Mo replacing Si at the (113) twin boundary of C54-type TiSi2, areal solute density 1.4 atoms/nm², lattice parameters ordered a < b < c; RPBE (remark: not checked against measurements); E_seg at the most stable site vs. the same site type in bulk TiSi2 (negative if bound): -1.76 eV